{"formula": "Y₄BiTe₃", "sg": "I4/mmm", "case": "neutral point defect V_Y (next to 1 Bi and 5 Te), 40 atoms per supercell, pure elements as reference", "xc": "HSE06", "remark": "doubtful: it includes the strain energy of another functional's geometry", "energy of formation [eV]": 0.36}
{"formula": "PdAg₃", "sg": "P6₃/mmc", "xc": "HLE17", "average DOS within approximately ±0.4 eV of the Fermi level [states/eV per atom]": 0.235}
{"formula": "Ga₂SeS₄", "sg": "I4/m", "xc": "PET-MAD-S 1.6 (machine-learned potential)", "remark": "doubtful: the cell and its end members may not have kept one structure", "mixing energy relative to Ga₂Se₅ and Ga₂S₅ in the I4/m structure [meV/atom]": -79.07}
{"formula": "Sc₄As₂SeS", "sg": "P2/m", "case": "point defect Br_S, 1 out of 4", "xc": "PBEsol", "average DOS within approximately ±0.4 eV of the Fermi level [states/eV per atom]": 0.421}
{"formula": "BaYAgTe3", "sg": "Cmcm", "case": "As substituting for Te (3-fold site), 1 in 18", "xc": "TM", "remark": "doubtful: it includes the strain energy of another functional's geometry", "energy of substitution [eV]": 1.54}
{"formula": "MgHf₄In₅", "sg": "P4/mmm", "xc": "PBEsol", "ΔEf [eV atom⁻¹]": -0.19}
{"formula": "MgScRhPd", "sg": "F4̄3m", "case": "(110)-oriented surface, 6.7 Å thin film", "xc": "BLYP", "work function [eV]": 3.27}
{"formula": "Ag₂Al", "sg": "P2/m", "case": "point defect Li_Ag (next to 10 Ag and 2 Al), 1 out of 16", "xc": "r2SCAN", "remark": "doubtful", "average DOS within approximately ±0.4 eV of the Fermi level [states/eV per atom]": 0.251}
{"formula": "Ba₅O₄", "sg": "I4/m", "xc": "HSE06", "average DOS within approximately ±0.2 eV of the Fermi level [states/eV per atom]": 0.309}
{"formula": "Ca₄Pd₂Au", "sg": "R3̄m", "xc": "HSE06", "remark": "doubtful: it includes the strain energy of another functional's geometry", "ΔEf [eV atom⁻¹]": -0.65}
{"formula": "MnSbTe", "case": "sheet", "xc": "HSE03", "highest spin magnetic moment among all atomic sites [Bohr magnetons]": 3.660}
{"formula": "TiPdNi₄", "sg": "F4̄3m", "case": "point defect Fe_Pd, 1 out of 4", "xc": "r2SCAN", "unit cell dimension a [Å]": 6.593, "⟨dNN⟩ (dopant site, 16-fold coordination) [Å]": 2.752, "relative change in mean atomic volume [%]": 0.052}
{"formula": "BaMgAuGa₂", "sg": "Imm2", "case": "(100)-oriented surface, 8.9 Å thin film", "xc": "r2SCAN", "average DOS within approximately ±0.2 eV of the Fermi level [states/eV per atom]": 0.679}
{"formula": "Gd6FeBi2", "sg": "P-62m", "case": "Cd substituting for Bi, 1 in 6", "xc": "PBEsol", "remark": "doubtful", "unit cell dimension a [Å]": 8.310, "unit cell dimension c [Å]": 4.098, "⟨dNN⟩ (dopant site, 9-fold coordination) [Å]": 3.257, "relative change in mean atomic volume [%]": -0.504}
{"formula": "Sc3Pd2Ni", "sg": "P4/mmm", "case": "neutral O interstitial, 24-atom cell", "xc": "PBEsol+DMFT", "maximum PM-phase persistent d-shell moment [Bohr magnetons]": 0.062, "maximum short-time (τ = 0) d-shell moment [Bohr magnetons]": 1.024}
{"formula": "InGa₂AlP₄", "sg": "P3m1", "case": "(112̄0)-oriented surface, 5.9 Å thin film", "xc": "PBEsol", "CBM depth below vacuum [eV]": 4.58}